DFT results

Measurements on MgAg (Pm-3m) find a formation enthalpy of -37.6 kJ/mol (B2). LDA gives MgAg (space group Pm-3m) a formation energy of -0.27 eV per atom.
PBEsol gives CoCu2S4 (space group Imma) a formation energy of -0.30 eV per atom.
PBEsol gives K2AlF5 (space group P4/mmm) a formation energy of -3.27 eV per atom.
PBEsol gives Al2NP (space group P3m1) (remark: doubtful: it includes the strain energy of another functional's geometry) a formation energy of -0.70 eV per atom.
PBE predicts that GeSc2Te3S (space group Imm2) (remark: doubtful: it includes the strain energy of another functional's geometry) has a formation energy of -0.85 eV per atom.
RPBE gives BeCdSn2P4 (space group I-4) a formation energy of -0.14 eV per atom.
PET-MAD-S 1.6+D3(BJ) (machine-learned potential) predicts that a sheet of HfPtS4 has a formation energy of -1.10 eV per atom.
PBEsol gives NaSbO2 (space group C2/c) a formation energy of -1.57 eV per atom.
LDA gives In4SnGeSi2O14 (space group Cm) a formation energy of -2.17 eV per atom.
PBEsol+D3(BJ) predicts that a sheet of ordered InSe0.5S0.5 (space group P63mc) (1 monolayer) (remark: doubtful: it includes the strain energy of another functional's geometry) has a formation energy of -0.41 eV per atom.
SevenNet-0 (machine-learned potential) predicts that MnCoPtNi (space group Imma) has a formation energy of -0.14 eV per atom.
PET-OMat-S (machine-learned potential) gives FeCoB (space group Fmmm) a formation energy of -0.28 eV per atom.
When InSe (R3m) is measured, the formation enthalpy is -118 kJ/mol, or -0.6115 eV/atom (rhombohedral, 298 K). r²SCAN predicts that InSe (space group R3m) (remark: doubtful: it includes the strain energy of another functional's geometry) has a formation energy of -0.67 eV per atom.
As measured, TaS2 (phase not stated) has a formation enthalpy of -354 kJ/mol (298.15 K). rVV10 predicts that TaS2 (space group R-3m) (remark: doubtful: it includes the strain energy of another functional's geometry) has a formation energy of -1.12 eV per atom.
PBEsol gives ordered Hf0.25Zr0.75Al3 (space group Amm2) (remark: doubtful: it relaxed to a cell whose proportions differ from the given one's by over 8%) a formation energy of -0.48 eV per atom.
PET-OMAD-S (machine-learned potential) predicts that ZnHgIn4S8 (space group F-43m) has a formation energy of -0.58 eV per atom.